Calculated properties

According to r²SCAN, Zr3CoGe2 (001) (space group #62) (10.4 Å slab) has a workfunction of 4.06 eV.
At the GGA-PBEsol level, a substitutional Mg impurity at the Cr site (MgCr) in rocksalt chromium mononitride (1 in every 16 substituted) (remark: not the ground state; doubtful: the k-mesh, or the interpolation on it, may be too coarse) shows a relative variation of the volume per atom of 0.360 %.
At the PBEsol+DMFT level, NbPtSi2 (space group P4/nmm) shows a largest long-lived d-shell local moment in the paramagnetic state of 0.117 Bohr magnetons, a highest instantaneous on-site magnetic moment of the d electrons of 1.722 Bohr magnetons and a ratio of the quasiparticle effective mass to the band mass of 1.074.
At the AM05 level, V3CrMoAl (space group I4/mmm) (remark: doubtful: it includes the strain energy of another functional's geometry) shows an energy relative to the composition-weighted average of V3Cr2Al and V3Mo2Al in their P4/mmm forms of 15.03 meV per atom.